Simulation summary

[r²SCAN+rVV10] film of CdSnP2 (110) [I-42d] on RbNdSe2 (10-11) [R-3m]: work of separation = 0.43 J/m², shortest distance across = 2.62 Å, interface dipole = 1.83 eV
[r²SCAN+rVV10] film of Pd3Sn (111) [Pm-3m] on Pd2Si (11-21) [P-62m]: work of separation = 2.87 J/m², shortest distance across = 2.33 Å, contact potential = -0.29 eV